Calculated properties

Ra2AcBiO6 in C2/m was studied in HSE, where its computed direct band gap equals 3.81 eV.

Within r2SCAN+D4, orthorhombic C5Cl3N3 in Cmcm is found to have a computed direct band gap of 3.46 eV.

RbLuTe2 in P-3m1 was studied in HSE, where its computed direct band gap equals 2.45 eV.

Within HSE, orthorhombic AgHgSeTeTl in Pnma is found to have a computed direct band gap of 1.12 eV.

Within r²SCAN, tetragonal AgAlCs2F6 in P4/mmm is found to have a computed direct band gap of 4.41 eV.

Within HSE, CsPt2Te3 in R-3m is found to have a computed direct band gap of 1.11 eV.

Within GGA-PBE, orthorhombic BaMn2O3 in Immm is found to have a computed direct band gap of 1.08 eV.

KGaGe2Se6 in P1 was studied in HSE, where its computed direct band gap equals 2.75 eV.

orthorhombic Cu2GaPS3Si in Pmn2_1 was studied in HSE, where its computed direct band gap equals 1.48 eV.

tetragonal Li2O2Zn in I-4 was studied in HSE, where its computed direct band gap equals 4.17 eV and its crystal density equals 3.80 g/cm3.

triclinic Cl6O2S2 in P-1 was studied in r2SCAN+rVV10, where its computed direct band gap equals 3.19 eV.

Within r2SCANh, monoclinic Li4MgO6Se in C2 is found to have a computed direct band gap of 4.85 eV, a crystal density of 3.68 g/cm3 and a decomposition energy (negative if stable) of 1 meV/atom.

Within HSE, rhombohedral I3Y in R-3 is found to have a computed direct band gap of 3.99 eV.

orthorhombic GeS2 in Fdd2 was studied in HSEsol, where its computed direct band gap equals 3.65 eV, its crystal density equals 2.76 g/cm3 and its decomposition energy (negative if stable) equals -114 meV/atom. As measured, it has a density of 3.01 g/cm³ (orthorhombic, 298 K).

stannite Cu2ZnSiS4 in I-42m was studied in HSEsol, where its computed direct band gap equals 2.57 eV, its crystal density equals 4.10 g/cm3 and its decomposition energy (negative if stable) equals 7 meV/atom. As measured, Cu2ZnSiS4 (orthorhombic wurtz-stannite, Pmn21) has a density of 3.97 g/cm³ (calculated from X-ray cell). As measured, Cu2ZnSiS4 (wurtz-stannite, Pmn21) has a smallest direct gap of 3.39 eV (single crystal, E perpendicular to c, extrapolated to 0 K, piezoreflectance).

Within HSE, tetragonal GeLi2S4Zn in I-4 is found to have a computed direct band gap of 4.00 eV. Experimentally, GeLi2S4Zn (β, monoclinic, Pc) has a band gap of 3.49 eV.

Within HSE, CsBa2Ta3O10 in P4/mmm is found to have a computed direct band gap of 3.81 eV.

orthorhombic AsKMn4S3 in Cmcm was studied in r²SCAN, where its computed direct band gap equals 1.51 eV.

Within HSE, Ca4Cd2AsP3 in Cm is found to have a computed direct band gap of 1.91 eV.

Within HSE, perovskite LuGaO3 in Pnma is found to have a computed direct band gap of 5.72 eV and a crystal density of 9.08 g/cm3. Measurements on LuGaO3 (phase not stated) find a density of 8.8 g/cm³.

monoclinic I4Li3SSb in P2_1 was studied in HSE, where its computed direct band gap equals 2.90 eV.

monoclinic B2NiO4 in C2/c was studied in GGA-PBE, where its computed direct band gap equals 1.39 eV.

monoclinic BiLaO6Ra2 in C2/m was studied in HSE, where its computed direct band gap equals 3.90 eV and its crystal density equals 8.55 g/cm3.

Within r2SCAN+U, monoclinic AsCrCuO5 in C2/c is found to have a computed direct band gap of 1.21 eV.